Computed values

Within r²SCAN+rVV10, tetragonal ZnPrSb₂ in #129 (remark: 4f levels left out) is found to have a theoretical energy gap of 0.00 eV.
orthorhombic CdBaO₂ in #62 was studied in DD-r²SCANH with spin-orbit coupling, where its theoretical energy gap equals 3.00 eV.